compound  case  functional  remark  mean static electronic polarizability [Å³]
gaseous MnI(CO)5  name: pentacarbonyliodomanganese  ωB97M-V without VV10//ωB97X-D3(BJ)  not checked against measurements  20.2
gaseous NiH(acac)  name: (acetylacetonato)hydridonickel  ωB97M-V without VV10//ωB97X-D3(BJ)  not checked against measurements  14.8
gaseous SiMe(vinyl)  name: methyl(vinyl)silicon  ωB97M-V without VV10//ωB97X-D3(BJ)  not checked against measurements  11.0
gaseous ZnMe(OSiMe3)  name: methyl(trimethylsiloxo)zinc  ωB97M-V without VV10//ωB97X-D3(BJ)  not checked against measurements  15.3
gaseous GeH2Et2  name: diethylgermane  ωB97M-V without VV10//ωB97X-D3(BJ)  not checked against measurements  12.4
gaseous dmp  name: 3-dimethylaminopropyl radical  ωB97M-V without VV10//ωB97X-D3(BJ)  not checked against measurements  11.2
gaseous WOS  name: oxosulfidotungsten  ωB97M-V without VV10//ωB97X-D3(BJ)  not checked against measurements; a ground state's spin is unsure; spin-contaminated  11.4
gaseous In(OMe)3  name: trimethoxoindium  ωB97M-V without VV10//ωB97X-D3(BJ)  not checked against measurements  12.7
gaseous InMe2(nBu)  name: butyldimethylindium  ωB97M-V without VV10//ωB97X-D3(BJ)  not checked against measurements  17.1
gaseous ZrF(NMe2)2  name: bis(dimethylamido)fluorozirconium  ωB97M-V without VV10//ωB97X-D3(BJ)  not checked against measurements  18.8
gaseous IF5  name: iodine pentafluoride  ωB97M-V without VV10//ωB97X-D3(BJ)  not checked against measurements  6.29
gaseous AsOCl2  name: dichlorooxoarsenic  ωB97M-V without VV10//ωB97X-D3(BJ)  not checked against measurements  9.83
gaseous OsS3  name: osmium trisulfide  ωB97M-V without VV10//ωB97X-D3(BJ)  not checked against measurements  15.5
gaseous Cl2O  name: dichlorine monoxide  ωB97M-V without VV10//ωB97X-D3(BJ)  not checked against measurements  5.61
gaseous WF3(NH2)  name: amidotrifluorotungsten  ωB97M-V without VV10//ωB97X-D3(BJ)  not checked against measurements  8.08
gaseous SiCl2(NiPr2)  name: dichloro(diisopropylamido)silicon  ωB97M-V without VV10//ωB97X-D3(BJ)  not checked against measurements  20.7
gaseous Sn(SH)3  name: tris(sulfanyl)tin  ωB97M-V without VV10//ωB97X-D3(BJ)  not checked against measurements  17.2
gaseous SnMe2(OH)  name: hydroxodimethyltin  ωB97M-V without VV10//ωB97X-D3(BJ)  not checked against measurements  11.4
gaseous HfCp2(OMe)2  name: bis(cyclopentadienyl)dimethoxohafnium  ωB97M-V without VV10//ωB97X-D3(BJ)  not checked against measurements  25.6
gaseous Sb(iPr)Cl2  name: dichloro(isopropyl)antimony  ωB97M-V without VV10//ωB97X-D3(BJ)  not checked against measurements  16.0
gaseous RhMeF2  name: difluoro(methyl)rhodium  ωB97M-V without VV10//ωB97X-D3(BJ)  not checked against measurements  7.37
gaseous SiF(NH2)  name: amidofluorosilicon  ωB97M-V without VV10//ωB97X-D3(BJ)  not checked against measurements  5.97
gaseous V(NH2)4  name: tetraamidovanadium  ωB97M-V without VV10//ωB97X-D3(BJ)  not checked against measurements  11.8
gaseous AsO2(OH)  name: hydroxodioxoarsenic  ωB97M-V without VV10//ωB97X-D3(BJ)  not checked against measurements  5.68